Computed values

N on O's site in alpha-Al2O3 (R-3c) (charge +2, spin 1/2, about C1 symmetry, nucleus: Al with 5 O at 1.85 to 1.99 Å and 1 N at 1.96 Å, 1.96 Å from the atom with the most spin) was studied in r2SCAN on HSE06 geometries, where its quadrupole coupling eQVzz/h of ²⁷Al equals 4.21 MHz and its net spin on the atom (in its Voronoi cell) equals -0.005 electrons.

Al on N's site in wurtzite AlN (P63mc) (charge +1, spin 3/2, about C3v symmetry, nucleus: Al with 4 N at 1.88 to 2.12 Å and 4 Al at 2.39 to 2.61 Å, 2.39 Å from the atom with the most spin) was studied in HSE06, where its quadrupole coupling eQVzz/h of ²⁷Al equals 9.13 MHz, its field-gradient asymmetry η equals 0.00, its net spin on the atom (in its Voronoi cell) equals 0.135 electrons, its net s spin on the atom (in its PAW sphere) equals 0.003 electrons, its net p spin on the atom (in its PAW sphere) equals 0.034 electrons and its net d spin on the atom (in its PAW sphere) equals 0.024 electrons.